First-principles data

| Crystal | Case | Theory | Remark | RA_doped − RA_clean [fΩ m²] | Specific resistance (resistance × area) [fΩ m²] | 1 − T̄ (T̄ = mean electron transmission probability) [%] | Landauer conductance per unit area [×10¹⁵ S/m²] |
|---|---|---|---|---|---|---|---|
| Mg solute at a symmetric Σ11 (332)/[1-10] tilt boundary in BCC Mo | taking the place of molybdenum atoms, 4.3 solute atoms per square nanometre | LAK + Landauer transport | the same calculation in r2SCAN missed its lab check on pure metals' clean boundaries; the solute changed the boundary's structure; may not be converged | -0.014 | 0.943 | 52.2 | 0.5531 |
| Al at the Σ9 symmetric tilt GB in fcc Cu with boundary plane (114) and tilt axis [1-10] | taking the place of copper atoms, 3.69 solute atoms per square nanometre | LAK + Landauer transport | the same calculation in r2SCAN missed its lab check on pure metals' clean boundaries; a lower structure may exist; may not be converged | 0.085 | 0.207 | 18.9 | 0.9159 |